First-principles data

Compound  Case  Functional  Remark  Initial-state In 1s binding-energy shift (relative to its element's mean in the defect-free film) [eV]  Initial-state In 1s binding-energy shift (relative to the same atom without the defect) [eV]
amorphous InGaZnO4  In atom (with a share of the trapped electrons; neighbours O at 2.18, 2.32 and 2.46 Å; nearest metal Zn at 3.08 Å; 2.35 Å from the defect) at an O vacancy holding two H (charge 0; as one H on metal and a hydroxyl; the missing O was bonded to 3 In; nearest metals In at 2.0 Å, In at 2.1 Å, In at 2.3 Å, Zn at 3.0 Å and Zn at 3.2 Å)  DFT-r2SCAN  not checked against measurements; a learned potential made the glass; it may ionize in a larger cell; includes a lasting rearrangement of the glass; with the core hole its sign may differ  -0.29  -0.55